First-principles data

We ran GGA-PBEsol on Mn2Ni (P4/nmm) and found that its density is 9.003 g cm⁻³, its average nearest-neighbor distance is 2.426 Å, its length of lattice vector a is 2.435 Å, its length of lattice vector c is 10.49 Å and its average first-shell bond length around the Mn site is 2.529 Å.
We ran LDA on HfTaMoC3 (P-3m1) (at 5 GPa) and found that its calculated band gap E_g is 0.00 eV.
When Ni3Pt3Fe2 (Cmmm, No. 65) (uniaxial strain ∥ [010]: +3%) is calculated with GGA-PBE, the magnetic moment per atom is 1.21 Bohr magnetons per atom.
When AlIn2Sb3 (P3m1, No. 156) is calculated with GGA-PBE, the density is 5.034 g cm⁻³, the average nearest-neighbor distance is 2.776 Å, the length of lattice vector a is 4.588 Å, the length of lattice vector c is 11.25 Å and the average of the 4 shortest interatomic distances from the Sb site is 2.812 Å.